| crystal | space group | system | functional | remark | result |
|---|---|---|---|---|---|
| SrCu2Se2 | P-3m1 | (11-20) face, 6.2 Å slab | WC | - | electron affinity 2.84 eV |
| La2Pt3NiIn2 | P3m1 | (11-20) surface, 6.9 Å film | HISS | - | electron work function 3.37 eV |
| TiV3C2AsP | Cm | - | r²SCAN | - | average distance from P to its 6 nearest neighbors 2.472 Å; average distance from As to its 6 nearest neighbors 2.512 Å |
| Ba4La4Sb3As | Amm2 | - | PBEsol | doubtful: it relaxed to a cell whose proportions differ from the given one's by over 8% | heat of formation -0.91 eV per atom |
| DyAl3 | Pm-3m | (111) face, 9.7 Å slab | PBEsol | - | calculated bandgap energy 0.00 eV |
| Co3Pd | P6_3/mmc | (10-10) face, 8.9 Å slab | r²SCAN | - | electron work function 4.74 eV |
| chalcopyrite magnesium germanium diphosphide | - | substitutional Ni on the Ge site (Ni_Ge), 1 in every 8 substituted | PET-OMat-S+D3(BJ) (machine-learned potential) | - | substitution energy 1.69 eV |
| Ni4Au3 | I4/mmm | (100) face, 6.9 Å slab | PBEsol | - | E_surf 1.79 J m-2 |